[r²SCAN] (100) SnCdP8 surface (space group P-1, #2): E_surf = 0.2 J/m2
[r²SCAN] (21-30) TiZr3Zn4N8 surface (space group P3m1, #156): E_surf = 1.8 J/m2
[r2SCAN+U] (111) TaCuO3 surface (space group C2/m, #12): E_surf = 0.8 J/m2
[r²SCAN] MgTe (magnesium telluride) (space group R-3m, #166), (01-15) slab: E_surf = 0.4 J/m2
[r2SCAN+rVV10] (130) Au2Cs surface (space group Pmma, #51): E_surf = 0.4 J/m2
[r²SCAN] (331) GaIn2LiF6 surface (space group Fm-3m, #225) (remark: perhaps lowered by a distortion): E_surf = 0.2 J/m2
[r2SCAN+rVV10] (110) Bi4In2YLa surface (space group Pm, #6): E_surf = 0.7 J/m2
[r²SCAN] (10-16) 4H-gallium(III) phosphide surface: E_surf = 1.0 J/m2; vs experimental value: GaP (F-43m): surface energy 0.94 J/m² ((110) face, fracture energy, fracture experiments)
[r²SCAN] (0001) TaKS2 surface (space group P63/mmc, #194) (remark: may be polar): E_surf = 1.1 J/m2
[r²SCAN] (001) TiBiF7 surface (space group P21, #4): E_surf = 0.2 J/m2
[GGA-PBEsol] Li3NiIr5Zn (space group Cm), (40-3) surface, no spin: E_surf = 2.0 J/m2
[r²SCAN] (102) Be2CuBS4 surface (space group I-42m, #121): E_surf = 0.6 J/m2
[r2SCAN+rVV10] (114) SnCaTe2 surface (space group P4/mmm, #123): E_surf = 0.5 J/m2
[r2SCAN+rVV10] (210) ordered Cs2Te1.5S1.5 surface (space group P21, #4): E_surf = 0.3 J/m2
[r²SCAN] Dy3GaO6 (space group Cmc21), (110) surface: E_surf = 1.1 J/m2
[r²SCAN] (110) Re2CrCa2O12 surface (space group C2/c, #15), no spin: E_surf = 0.3 J/m2
[r²SCAN] (210) CaLiO surface (space group P4/nmm, #129): E_surf = 0.7 J/m2
[r2SCAN+U] MgFeScO4 (space group P4122), (001) surface: E_surf = 1.5 J/m2
[r²SCAN] (10-11) Sn3Co2Se3 surface (space group R-3, #148), no spin: E_surf = 0.8 J/m2
[r²SCAN] ZnAl2SnSb4 (space group I-42m), (112) surface (remark: may be polar): E_surf = 0.7 J/m2
[r2SCAN+rVV10] (103) Mo3BiTe3 surface (space group Imma, #74): E_surf = 0.3 J/m2
[r²SCAN] (113) RhYC surface (space group P42/mmc, #131): E_surf = 1.7 J/m2
[r²SCAN] VCr3Si (space group R3m), (01-15) surface (remark: may be polar): E_surf = 2.6 J/m2
[r²SCAN] (100) pyrite-type CdSe2 surface: E_surf = 0.3 J/m2
[r²SCAN] (001) stannite-type ZnCu2GeTe4 surface: E_surf = 0.4 J/m2
[r²SCAN] (010) Cr2BiGdO6 surface (space group Pmn21, #31): E_surf = 1.2 J/m2
[r2SCAN+rVV10] (111) PdTl4I6 surface (space group P4/mnc, #128): E_surf = 0.2 J/m2
[GGA-PBEsol] (113) PdNiLiSb surface (space group P4/nmm, #129), no spin: E_surf = 1.1 J/m2
[r²SCAN] (001) Mg2AsI6Br surface (space group P-1, #2): E_surf = 0.0 J/m2
[r2SCAN+rVV10] (01-12) ordered Mg0.625Zn0.375Se2 surface (space group R-3, #148): E_surf = 0.5 J/m2
[r2SCAN+rVV10] (11-20) Hf4CoBaK3O12 surface (space group P3m1, #156): E_surf = 1.3 J/m2
[r²SCAN] (01-18) Hf3CN surface (space group R3m, #160): E_surf = 2.0 J/m2